First-principles data

formula & symmetry & case & method & theoretical band gap [eV] \\
\hline
Rh2CuGe & P4/mmm & - & HSE06 hybrid DFT & 0.00 \\
ScAl2N3 & P-6m2 & - & HSE06 hybrid DFT & 3.71 \\
Pb2HfZrO6 & Imm2 & - & PBEsol+U & 1.47 \\
Nb2Cu & I4/mcm & - & r2SCAN+rVV10 & 0.00 \\
ZnAl2B6 & P6/mmm & with the lattice vectors of MgAl2B6 & r2SCAN meta-GGA & 0.00 \\
Ba2SH2 & P-3m1 & - & HSE06 hybrid DFT & 3.07 \\
Co2HfSi2 & I4/mmm & +2.4% shear strain between [100] and [001] & HSE06 hybrid DFT & 0.00 \\
TlInCl3 & R3 & +1.5% equibiaxial strain in (0001), other strain components zero & HSE06 hybrid DFT & 2.89 \\
CsCl-type CoSi & Pm-3m & +4.5% shear strain between [001] and [110] & r2SCAN+rVV10 & 0.00 \\
Rb2AcYTe2S2 & P2/m & - & HSE06 hybrid DFT & 2.65 \\
Rb2CdO2 & I4/mmm & - & HSE06 hybrid DFT & 2.99 \\
W2Se3Te & P3m1 & - & LDA (VWN) & 0.85 \\